Calculated properties

Q: What does PBEsol give for BAlIn2Sb2As2 [Amm2, no. 38]?
A: The ΔH_f is 0.11 eV atom⁻¹.